| crystal | symmetry | theory | V/N [Å3/atom] |
|---|---|---|---|
| hexagonal CaInSn | P6<sub>3</sub>/mmc, No. 194 | DFT-r2SCAN | 27.0 |
| cubic Zn<sub>7</sub>Ni | Fm-3m, No. 225 | DFT-r2SCAN | 13.3 |